When Ta₃V₂C₅ (tantalum vanadium carbide) in Immm is calculated with PET-MAD-S 1.6 (machine-learned potential), the modulus of rigidity (Hill average) is 161.2 GPa and the E_Hill is 397.2 GPa.
When Li3Sc2AlAs3I3 in P31m is calculated with PET-OMat-S (machine-learned potential), the mean atomic volume is 25.0 A^3/atom.
When the (100) facet of FeCoNi intermetallic in I4mm (4.9 Å film) is calculated with PBEsol, the average DOS within approximately ±0.2 eV of the Fermi level is 1.235 states/eV per atom, the electron spin polarization in an energy window around EF is -70.25 % and the max. atomic spin moment ms is 2.811 μB.
We ran PBE on an Al(C)[0] center in Nb₂AlC MAX phase (32-atom cell, from the pure elements) (remark: doubtful: it includes the strain energy of another functional's geometry) and found that its formation energy E_f is 6.12 eV.
When AlGa₇N₈ (aluminum gallium nitride) in P3m1 is calculated with PBEsol, the theoretical band-gap energy is 2.16 eV.
We ran r2SCAN+rVV10 on the (11-20) facet of Ta₂BP in R-3m (6.7 Å film) and found that its surface energy γ is 2.85 J m⁻².
When the (11-20) surface of CuPt-ordered Ga2PAs in R3m (6.0 Å film) is calculated with PBE+D3, the E_vac − E_CBM is 4.83 eV.
When the (100) facet of CaBe₂Ge₂ (calcium beryllium germanide) in P4/nmm (6.0 Å film) is calculated with LDA (remark: doubtful: it includes the strain energy of another functional's geometry), the surface energy γ is 1.20 J m⁻².
We ran PBE on the (11-20) facet of Al₅P₃As₂ in R3m (4.0 Å film) and found that its surface energy γ is 0.63 J m⁻².
We ran r²SCAN on Mg2Sc in P63/mmc and found that its average DOS within approximately ±0.4 eV of the Fermi level is 0.965 states/eV per atom.
When Sc₃InAlN₅ (scandium indium aluminum nitride) in Cm is calculated with PBEsol, the bulk elastic modulus is 213 GPa.
When the (100) facet of SrRu₂As₂ (strontium ruthenium arsenide) in I4/mmm (6.2 Å film) is calculated with PBE, the work function φ is 3.94 eV.